Computed values

| Formula | Space group | System | Method | Calculated E$_g$ [eV] |
|---|---|---|---|---|
| Sn$_2$TiSe$_4$Te$_2$ | C2/m, No. 12 | at 4.5 GPa | optB86b-vdW | 0.00 |
| Al$_5$P$_2$AsN$_2$ | I$\bar{4}$m2, No. 119 | - | DFT (PBEsol) | 1.07 |